Simulation summary

Q: What does HSE06 hybrid DFT give for a-Al2O3/a-InGa3Zn2O8 interface with a nearby oxygen vacancy (2.3 Å into the amorphous InGa3Zn2O8 from interface 2, total charge +1, reaction: H in the O vacancy → the vacancy + H on a nearby anion) (remark: one path at one site in one model; not checked against measurements)?
A: The forward reaction barrier is 1.30 eV.

Q: What does HSE06 hybrid DFT give for Ru on Ge's site in diamond-cubic Ge in Fd-3m (net spin 0 μB at charge 0 and 1 μB at charge -1)?
A: The (0/−1) defect level above the top of the valence band is 0.76 eV and the (0/−1) defect level below the bottom of the conduction band is 0.04 eV.

Task: estimate the optB88-vdW//rev-vdW-DF2 result for the reaction Ru(C6H6)* + O* → Ru* + cyclo[CH(O)CHCHCHCHCH]* on Ru(0001) (remark: the same calculation in rev-vdW-DF2 missed its lab check; the saddle is only one stage's, and another may be higher; the barrier may be too low, as DFT didn't follow the whole path; DFT didn't follow the whole path).
Answer: energy barrier measured from the isolated adsorbed reactants 2.44 eV

Q: What does HSE06 hybrid DFT give for As on Si's site next to interstitial H in alpha-quartz SiO2 in P3221 (net spin 0 μB at charge 0 and 1 μB at charge -1) (remark: it has rearranged away from the named sites; one charge is never the lowest (negative U); from an extrapolated curve; such values missed their lab check)?
A: The Franck–Condon energy E_FC in final charge state -1, from the ground-state geometry of initial charge state 0 is 3.10 eV.

Q: What does PBE0-D3(BJ) give for the gas-phase reaction SnMe3(NHEt) → SnMe3 + NHEt?
A: The d(Sn-N) to the leaving ligand in the reactant is 2.040 Å, the Σ(Wiberg-Mayer bond orders) to the leaving ligand is 0.82, the relaxed force constant of the breaking bond is 254 N/m, the Q_Bader(L), L = leaving ligand, reactant geometry is -0.57 e and the electronic dissociation energy to frozen fragments is 300 kJ/mol.

Q: What does LC-ωPBE-D3(BJ)/SMD//B3LYP-D4 give for the aqueous cleavage of the Si-O bond of SiH(OSiH3)2-OSiH3 (a cluster model of hydrogen silsesquioxane) by acid hydrolysis with H3O⁺ (3 additional explicit water molecules, 1 M etchant, associative mechanism) (remark: this method missed its lab check; the change with temperature is unreliable; probably too high, as the hydronium must stay beside the bond)?
A: The log10 of the Eyring rate constant per bond (s⁻¹) at 80 °C and 1 M etchant is -2.1 and the log10 of the Eyring rate constant per bond (s⁻¹) at 160 °C and 1 M etchant is -1.3.

Task: estimate the rev-vdW-DF2 with HSE06 band edges result for the As_Hf defect in monoclinic HfO2 in P2_1/c (μ_i = μ_i(pure element) for every species) (remark: not checked against measurements).
Answer: defect formation enthalpy with the Fermi energy at midgap 7.64 eV and defect charge state q (E_F at midgap) -1 e

Q: What does ωB97X-D3(BJ) give for gaseous Si2H3 (name: disilenyl radical)?
A: The stockholder (Hirshfeld) charge on the SiH group is -0.07 e, the stockholder (Hirshfeld) charge on the SiH2 group is 0.07 e, the sum of Hirshfeld atomic spin populations over the SiH group is 0.36 and the sum of Hirshfeld atomic spin populations over the SiH2 group is 0.64.